Computed values

Within r²SCAN, an In atom (bonded to 4 O; 3.63 Å from the defect) at an O vacancy holding one H (charge +1; as H on metal; the missing O was bonded to 3 In; nearest metals In at 2.0 Å, In at 2.0 Å, In at 2.2 Å, Zn at 3.3 Å and In at 3.6 Å) in In-Zn-O in the amorphous phase (In:Zn at. ratio 5:1) (remark: not checked against measurements; a learned potential made the glass; without the cell's charged background, about 0.2 eV higher per unit of positive charge; with the core hole its sign may differ) is found to have an initial-state In 1s binding-energy shift (relative to its element's mean in the defect-free film) of 0.44 eV and an initial-state In 1s binding-energy shift (relative to the same atom without the defect) of 0.14 eV.